O-precovered Ru(0001) (0.25 ML, hcp sites, 2×2), surface Ru atom (bonded to 9 Ru, and to N of the adsorbate; 1.1 Å below the adsorbate-free surface's top heavy atom) beside the adsorbed product of the step Ti(NMe2)4 → Ti(NMe2)3* + NMe2*, coverage 0.99 per nm² / r2SCAN+rVV10 (remark: the product may have lower forms) / shortest Ru–Ru bond 2.58 Å / upper end of the Ru–Ru bond-length range 2.77 Å / interatomic distance of the Ru-N bond (substrate to adsorbate) 2.10 Å
bare RuAl (110) substrate, Si atom (in F3Si; bonded to 3 F, and to Ru of the surface) of reacted SiF4 (split into F3Si (on Ru) and F (on Al and Ru)), coverage 1.00 per nm² / PBEsol ΔSCF on r2SCAN+rVV10 geometries (remark: not checked against measurements; other products may be lower) / silicon 2p3/2 core-electron binding energy shift (ΔCEBE) from Si bonded to 4 F in gaseous SiF4, after addition of the work function of the surface without adsorbate -5.51 eV
(101)-oriented α-cristobalite SiO2 with 4.9 single surface silanol groups per square nanometer, etch step (*O)3SiBr + H2O(g) → (*O)2SiBr(OH) + *OH (H2O breaking the Si-O back bond), 1.63 nm² cell / HSE06-D3(BJ)//r2SCAN+rVV10 with a CCSD(T) cluster correction (remark: r2SCAN+rVV10 missed its lab check on barriers; a lower path may exist) / activation energy from the adsorbed state 2.06 eV / transition-state energy relative to the separated reactants 1.46 eV / backward activation energy E_a,b 0.35 eV
a-In–Ga–Zn–O with cation ratio In:Ga:Zn = 1:1:2, O atom (bonded to 1 Ga and 2 Zn; 3.44 Å from the defect) at an O vacancy holding one H (charge -1; as H on metal; the missing O was bonded to 2 Ga and 1 Zn; nearest metals In at 1.8 Å, Zn at 2.1 Å, Ga at 2.7 Å, In at 3.0 Å and Ga at 3.1 Å) / DFT (r2SCAN) (remark: not checked against measurements; a learned potential made the glass; it may ionize in a larger cell; metals trap two of the electrons, and in HSE06 such forms are almost never as stable as charge +1; without the cell's charged background, about 0.2 eV higher per unit of positive charge; with the core hole its sign may differ) / initial-state O 1s core-level binding energy shift relative to the O average in the defect-free film -0.14 eV / initial-state O 1s core-level binding energy shift relative to the same atom in the defect-free structure -0.11 eV
uncoated TiN(100) substrate, ordered monolayer of the phosphonic acid C8H19O3P (R-PO(OH)2 → RPO3* + H2, R = octyl), 4.48 molecules per nm², 2 per cell / r2SCAN+rVV10 on rev-vdW-DF2 geometries (remark: this kind of calculation missed its lab check; such changes were mostly too negative) / work function shift ΔΦ on coating 2.08 eV
a-In–Ga–Zn–O with cation ratio In:Ga:Zn = 1:2:1, O atom (of a hydroxyl; neighbours In at 2.06 Å (which has 6 O), In at 2.17 Å (6 O); H at 0.985 Å; 0.98 Å from the defect) at interstitial H (charge -1; as a hydroxyl; nearest metals In at 2.5 Å, In at 2.6 Å, In at 2.6 Å, Ga at 2.9 Å and In at 3.0 Å) / r2SCAN ΔSCF (remark: a learned potential made the glass; it may ionize in a larger cell; metals trap two of the electrons, and in HSE06 such forms are almost never as stable as charge +1; includes a lasting rearrangement of the glass; without the cell's charged background, about 0.2 eV higher per unit of positive charge) / oxygen 1s core-level binding energy minus its mean value in the film without defects 0.57 eV
transition state for WCl5 + Si(OH)2(OSiH3)2 → W(OSi(OH)(OSiH3)2)Cl4 + HCl in the gas phase, doublet path; second reactant: a molecular model of a geminal silanol; surface modeled: silica / ωB97X-D3(BJ) / length of the developing hydrogen–chlorine bond 1.49 Å / BO_Mayer(H–Cl) of the forming bond 0.59
B-doped wurtzite Al0.67Sc0.33N with B on 8.33% of cation sites, (0001) film at +2% biaxial strain, one quasi-random Al28Sc16B4N48 cell / r2SCAN+rVV10 / mass density ρ 3.336 g/cm3 / effective polar phonon frequency perpendicular to the c axis 587 cm-1 / effective polar phonon frequency along c 413 cm-1
low-density amorphous InGaZnO4 (5.53 g/cm³), Ga atom (with a share of the trapped electrons; neighbours O at 1.81, 1.83 and 1.97 Å; nearest metal Ga at 2.46 Å; 2.46 Å from the defect) at interstitial H (charge -1; as a hydroxyl; nearest metals Zn at 2.4 Å, Ga at 2.5 Å, In at 2.5 Å, In at 2.8 Å and Ga at 3.2 Å) / DFT (r2SCAN) (remark: a learned potential made the glass; metals trap two of the electrons, and in HSE06 such forms are almost never as stable as charge +1; includes a lasting rearrangement of the glass) / change in s-orbital occupation in the atomic sphere relative to the same atom in the defect-free structure 0.11
the first intermediate in the aqueous cleavage of the Y-O bond of YCl2(H2O)-OY(OH)2(H2O) (a cluster model of Y2O3) by H2O2 (keeping its O-O bond), 3 further explicit waters, etchant at 1 mol/L, a path on which the metal first binds the new group; at this point: with the bond whole and a new group other than water on the metal / B3LYP-D4/C-PCM / d(Y–O) for the bond to the leaving group 2.261 Å
a shorted capacitor of wurtzite Al0.67Sc0.33N (0001) on Pt(111) and under Ti-ended TiN(111), 8 cation planes thick, ordered alloy with zigzag chains of the rarer cation, fcc Pt and rock-salt TiN strained to fit the film, abrupt single-domain model, polarized toward the top interface / LDA on r2SCAN+rVV10 geometries (remark: the same calculation in HSE06 missed its lab check; the top electrode is strained by up to 5.6%) / n-type Schottky barrier with polarisation pointing away from the interface 1.53 eV / n-type Schottky barrier with polarisation pointing towards the interface 1.37 eV / p-type Schottky barrier with polarisation pointing away from the interface 1.23 eV / φ_Bp at the interface where P points from the film into the electrode 1.39 eV
gas-phase reaction CH3CH2OH + Si(O)(OSiH3)3 → CH2CH2OH + Si(OH)(OSiH3)3, second reactant: a molecular model of a non-bridging oxygen, which is an Si-O radical; surface modeled: silica / ωB97X-D3(BJ) / entropy of the doublet transition state relative to the separated reactants at 298 K and 1 bar -217.2 J/(mol K) / ΔZPE‡ (doublet, relative to separated reactants) -2.8 kJ mol⁻¹
CN/CoSi(100), Co/Si-terminated surface, 1.17 nm² cell / r2SCAN+rVV10//rev-vdW-DF2 (remark: not checked against measurements; the surface itself rearranges; at best metastable in rev-vdW-DF2; may be far too high, as forms that rebuild the surface were set aside; the slab's lower magnetic state isn't used) / integral formation energy per adsorbate at 11.9 nm⁻² coverage, vs. CH4(g), NH3(g) and H2(g) 3.30 eV
the gas-phase reaction MoCl5Br → MoCl5 + Br / a collision-limit estimate on CCSD(T)//PBE0-D3(BJ) (remark: not checked against measurements) / upper-bound log10 k(p→∞) at 200 °C, with k in s⁻¹ 10.8 / upper-bound log10 k(p→∞) at 300 °C, with k in s⁻¹ 11.8 / upper-bound log10 k(p→∞) at 400 °C, with k in s⁻¹ 12.6
wurtzite GaN, point defect Na_{Ga}, charge +1, spin 3/2, about C3v symmetry, nucleus: Ga with 4 N at 1.93 to 1.94 Å, 1.94 Å from the atom with the most spin, mean of 6 alike / DD-PBE0 on HSE06 geometries / e²qQ/h for ⁶⁹Ga 13.1 MHz / spin density integrated over the atom's Voronoi cell -0.006 electrons
beta-Si3N4, point defect S_{N}, charge -2, spin 1/2, on the N site with 3 Si at a mean 1.74 Å, about C1 symmetry, nucleus: Si with 3 N at 1.77 to 1.85 Å and 1 Si at 2.44 Å, 3.03 Å from the atom with the most spin / hybrid DFT (HSE06) (remark: this charge is never the stable one; the isotropic part lacks core polarization) / eigenvalue of A(²⁹Si) closest to zero -6.92 MHz / intermediate-magnitude principal value of the ²⁹Si hyperfine tensor -16.0 MHz / largest-magnitude principal value of the ²⁹Si hyperfine tensor -44.2 MHz
clean W(110) surface, S atom (bonded to 3 W of the surface) of reacted thiophene (split into C4H4 (on W) and S (on W)), coverage 0.88 per nm² / r2SCAN+rVV10 (remark: other products may be lower) / minimum S–W bond distance to the substrate 2.40 Å / d_max(S–W) to the surface 2.47 Å / height above the topmost non-hydrogen atom of the adsorbate-free surface 1.8 Å
zinc-blende GaP, V_{P}-V_{Ga} associate, charge -3, spin 1/2, about Cs symmetry, nucleus: Ga with 3 P at 2.42 to 2.53 Å and 1 Ga at 2.82 Å, 3.46 Å from the atom with the most spin, mean of 2 alike / PBEsol on HSE06 geometries / spin density integrated over the atom's Voronoi cell 0.053 electrons
clean m-HfO2(-111), surface O atom (bonded to H and 2 Hf; 0.1 Å above the adsorbate-free surface's top heavy atom) beside reacted HBr (split into Br (on Hf) and H (on O)), coverage 0.76 per nm² / HSE06 ΔSCF on r2SCAN+rVV10 geometries (remark: its lab check passed, but had no case like this; other products may be lower) / oxygen 1s ionisation energy referred to the adsorbate-free surface's vacuum level after calibration against a single measured line 536.98 eV / ΔE_B(O 1s) relative to the substrate line 1.50 eV
Si-I, point defect Zn_{i}, charge +1, spin 1/2, about Td symmetry, nucleus: Zn with 10 Si at 2.47 to 2.77 Å, part of the defect and with the most spin / hybrid DFT (HSE06) (remark: probably depends on the cell's size; the isotropic part lacks core polarization) / principal component of A(⁶⁷Zn) with the smallest absolute value 727 MHz / zinc-67 hyperfine interaction along the principal axis of intermediate coupling strength 727 MHz / ⁶⁷Zn A-tensor principal value (largest by magnitude) 727 MHz
1H-WSe2 monolayer, free-standing, with one top-side Se point vacancy and one Bi atom, where it lands from above, in a periodic sheet of 80 atoms / r2SCAN+rVV10 / energy of the highest occupied state referenced to the atom-side vacuum level -5.19 eV / energy of the lowest unoccupied state referenced to the atom-side vacuum level -4.92 eV
0.25 ML O(fcc)/Ir(111)-(2×2), reacted AlMe2Cl (split into CH3AlCl (on Ir and O) and CH3 (on O)), coverage 0.98 per nm² / r2SCAN on r2SCAN+rVV10 geometries (remark: other products may be lower) / electron work function (EWF) with adsorbate 5.35 eV
gaseous GeH3(SiH3)⁻, doublet, anion of: (silyl)germane / ωB97X-D3(BJ) (remark: the ion is at best metastable) / max. Hirshfeld spin on one terminal H atom at the central Ge 0.12 / Hirshfeld spin population of the silyl group 0.55
gaseous Cr(CO)5(SMe2) / PBE0-D3(BJ) / electric dipole moment 5.25 D / HOMO energy level -6.44 eV / calculated frontier orbital energy gap 4.96 eV / ZPVE 319.0 kJ mol⁻¹ / molar entropy under standard conditions of pressure, 298 K 544 J/(mol K) / harmonic wavenumber of the strongest infrared band 2057 cm-1
CH2CCH adsorbed on Al/Ir-terminated IrAl(110) / optB88-vdW//rev-vdW-DF2 (remark: the same calculation in rev-vdW-DF2 missed its lab check) / E_form using CH4 gas and H2 gas as references 2.93 eV
Rh1 Si1 (space group Pnma), B diffusing interstitially / r2SCAN+rVV10 on rescaled r2SCAN geometries (remark: not checked against measurements) / 3D migration energy barrier E_m without zero-point correction 1.55 eV / migration energy E_m for three-dimensional diffusion including r2SCAN ZPE 1.52 eV
H3SiNMe2 adsorbed on the clean Mo(110) surface, coverage 0.89 per nm², intact / r2SCAN+rVV10 (remark: this method missed its lab check; at best metastable, as a reacted form is lower in r2SCAN+rVV10) / adsorption energy (negative if bound) -3.34 eV
amorphous In-Ga-Zn oxide (In:Ga:Zn = 1:3:6), O atom (neighbours Zn at 1.93 Å (which has 4 O), Zn at 1.97 Å (4 O), Zn at 1.98 Å (3 O), Zn at 2.01 Å (3 O); 1.94 Å from the defect) at an O vacancy holding one H (charge -1; as H on metal; the missing O was bonded to 1 Ga and 3 Zn; nearest metals Zn at 1.4 Å, Zn at 1.4 Å, Zn at 1.6 Å, Zn at 3.4 Å and Zn at 3.4 Å) / HSE06 on r2SCAN geometries (remark: such values missed their lab check; a learned potential made the glass; metals trap two of the electrons, and in HSE06 such forms are almost never as stable as charge +1; the sign means little, as η is near 1) / ¹⁷O quadrupole coupling C_Q (eQV_zz/h) -2.27 MHz / quadrupole asymmetry parameter η 0.85
the gas-phase dissociative ionization e⁻ + La(iPr-fmd) → La⁺ + iPr-fmd + 2 e⁻, iPr-fmd: N,N'-diisopropylformamidinato / PBE0-D3(BJ)//ωB97X-D3(BJ) (remark: not checked against measurements; a ground state's spin is unsure; an atom's spin-orbit lowering may be too small) / thermodynamic threshold energy at 0 K 9.76 eV
cubic Y2O3 (space group Ia-3), point defect Cl_{i} / DD-RSH-CAM (remark: a lower state may be missing; the guest may have taken a host atom's site; a further charge may be stable; this method missed its lab check) / most positive thermodynamically stable charge state 1 e / minimum stable charge state -1 e
polar orthorhombic (Pca21) HfO2 with La on 3.12% of the cation sites and F on 1.56% of the anion sites, stress-free, one quasi-random Hf31LaO63F cell, uniform polarization reversal through the tetragonal structure / DFT-PBEsol (remark: the same calculation in r2SCAN+rVV10 missed its lab check; the tetragonal structure is distorted; real films switch at far lower fields) / intrinsic switching field from the maximum slope of the energy path, forward 20.8 MV/cm / backward intrinsic coercive field (maximum-slope estimate from the switching path) 19.3 MV/cm
Hf–Os pair (neutral atoms, isolated), lowest electronic state found, head-on collision, by centre-of-mass energy / scalar-relativistic PBE0 (remark: not checked against measurements; lacks spin-orbit coupling, which matters here) / distance of closest approach r_0 at E = 1 eV 1.686 Å / distance of closest approach r_0 at E = 3 eV 1.645 Å / distance of closest approach r_0 at E = 10 eV 1.545 Å / distance of closest approach r_0 at E = 30 eV 1.396 Å / distance of closest approach r_0 at E = 100 eV 1.185 Å